{"formula": "rhombohedral USrBa2O6", "sg": "R-3, no. 148", "case": "Ba vacancy defect (Vac_Ba)", "xc": "r2SCAN with HSE06 band edges", "remark": "The perfect crystal gains by a distortion that a defect or a carrier set off in another calculation, so it is probably unstable at 0 K, and these numbers are for the undistorted form", "unpaired-spin count for q = 0": 0.00, "unpaired-spin count for q = -1": 1, "unpaired-spin count for q = -2": 0.00}
{"formula": "orthorhombic WLu2O6", "sg": "P212121, no. 19", "case": "Mn substituting for W (Mn_W)", "xc": "r2SCAN with HSE06 band edges", "(2−/3−) triple acceptor level above the valence band [eV]": 4.58, "(2−/3−) triple acceptor level below the conduction band [eV]": 0.39}
{"formula": "rhombohedral ordered SnSe0.5S1.5", "sg": "R-3m, no. 166", "xc": "r2SCAN+rVV10", "calculated 1L band gap [eV]": 1.59, "calculated monolayer direct band gap [eV]": 1.61, "calculated monolayer band gap with spin-orbit coupling [eV]": 1.52}
{"formula": "monoclinic HfO2", "sg": "P21/c", "case": "Y on Hf's site next to interstitial Li", "xc": "HSE06 hybrid DFT", "metastable (0/−) acceptor level above the valence band [eV]": 5.61, "metastable (0/−) acceptor level below the conduction band [eV]": 0.08}